formula  system  functional  remark  Gibbs energy of the reactant complex relative to the separated reactants (25 °C) [kJ/mol]  Gibbs energy of the first transition state relative to the separated reactants (Si-F forms and 2 H transfers, 25 °C) [kJ/mol]  Gibbs energy of the intermediate relative to the separated reactants (adduct, 25 °C) [kJ/mol]  Gibbs energy of the second transition state relative to the separated reactants (Si-Si breaks and 3 H transfers, 25 °C) [kJ/mol]  Gibbs energy of the product complex relative to the separated reactants (25 °C) [kJ/mol]
the aqueous cleavage of the Si-Si bond of Si(OH)2F-SiH3 (a cluster model of silicon) by HF  3 further explicit waters, etchant at 1 mol/L, associative path  ωB97M-V/C-PCM//B3LYP-D4  this method missed its lab check  25.0  43.3  31.1  91.3  -116.4